Calculated properties

## AlN, Sc–Ca complex (Sc_Al–Ca_Al), charge 0, spin 1/2, about C1 symmetry, nucleus: N with 4 Al at 1.85 to 1.90 Å, 2.78 Å from the atom with the most spin
hybrid DFT (HSE06) results
isotropic part of the nitrogen-14 hyperfine tensor: 4.21 MHz
nitrogen-14 anisotropic hyperfine parameter (A∥ − a)/2: 3.71 MHz
quadrupolar coupling constant CQ for nitrogen-14: -0.12 MHz
ηQ: 0.57
net spin within the atom's Voronoi cell: 0.064 electrons
s contribution to the site's PAW-sphere spin magnetisation: 0.002 electrons

## h-BN, N–Be complex (N_B–Be_B), at the measured lattice, charge 0, spin 1/2, about Cs symmetry, nucleus: N with 1 N at 1.38 Å and 2 B at 1.46 to 1.48 Å, 1.38 Å from the atom with the most spin
hybrid DFT (HSE06) results
isotropic part of the nitrogen-14 hyperfine tensor: -0.53 MHz
nitrogen-14 anisotropic hyperfine parameter (A∥ − a)/2: 4.67 MHz
quadrupolar coupling constant CQ for nitrogen-14: 5.21 MHz
ηQ: 0.29
net spin within the atom's Voronoi cell: 0.073 electrons
local p-channel spin population (PAW-sphere projection): 0.039 electrons

## GaN, Mo substitutional on Ga (Mo_Ga), charge +1, spin 1, about C3v symmetry, nucleus: N with 3 Ga at 1.98 Å and 1 Mo at 2.02 Å, 2.02 Å from the atom with the most spin
hybrid DFT (HSE06) results
isotropic part of the nitrogen-14 hyperfine tensor: -2.56 MHz
nitrogen-14 anisotropic hyperfine parameter (A∥ − a)/2: -1.06 MHz
quadrupolar coupling constant CQ for nitrogen-14: -0.21 MHz
ηQ: 0.00
net spin within the atom's Voronoi cell: 0.072 electrons
s contribution to the site's PAW-sphere spin magnetisation: -0.001 electrons